DFT-PBEsol gives a neutral Ti-on-La antisite (site 2 of 3) in La3Ti4O12 (Amm2) (38-atom cell, from the pure elements) an energy of formation of 3.9 eV.
N12 gives the (100) surface of SrNbO3 (I4/mcm) (11.3 Å film) an electron work function of 2.5 eV.
TASK predicts that BaAuBiSe$_3$(100) surface (P2$_1$/m) (8.4 Å film) has an electron work function of 4.1 eV.
HLE16 predicts that neutral V$_{\mathrm{F}}$ in CsHgBiF$_6$ (P312) (27-atom cell) (remark: doubtful: differences from other cells or methods may come from unequal k-meshes, smearings or other settings) has a largest local magnetic moment (spin contribution) of 0.473 μ_B.
DFT-r2SCAN predicts that In$_{\mathrm{Ag}}$ in SrAg$_2$GaSn (I4mm) (1 in 10) has a DOS near E$_F$ (about ±0.4 eV) of 0.381 states/eV per atom.
HSE06+D3(BJ) gives Sb$_{\mathrm{Se}}$ (site 1 of 3) in In$_4$Se$_3$S (Imm2) (1 in 12) (remark: doubtful: the moment doesn't fit the electron count, so bands are partly filled on this k-mesh) a calculated widest band gap in the vicinity of the Fermi level of 0.598 eV, a calculated energy gap between occupied and unoccupied states of 0.000 eV, a total spin moment per cell of 0.750 μ_B and a largest local magnetic moment (spin contribution) of 0.219 μ_B.
MACE-MPA-0 (machine-learned potential) predicts that Y2TaNbSe8 (C2) has an enthalpy of formation of -1.1 eV per atom.
DFT-r2SCAN predicts that the (100) surface of SrCuGa2Al (I-4m2) (10.5 Å film) has an electron work function of 3.7 eV.
DFT-PBEsol gives Cs2TlAs (P21/m) a K$_0$ of 12 GPa.
DFT-r2SCAN gives Ti$_{\mathrm{Sc}}$ in ScCu$_2$Al (Fm$\bar{3}$m) (1 in 8) a cell length a of 6.141 Å, a ⟨d$_{NN}$⟩ (dopant site, 8-fold coordination) of 2.579 Å and a relative change in volume per atom of -1.100 %.
DFT-HSE06 gives Lu substituting for Ca in CaHfSiO5 (C2/c) (25% Lu) (remark: doubtful) a total spin moment per cell of 0.250 μ_B and a largest local magnetic moment (spin contribution) of 0.063 μ_B.
DFT-r2SCAN gives Sc$_3$Ir$_2$Ga$_4$ (C2/m) an average volume per atom of 17 Å³/atom.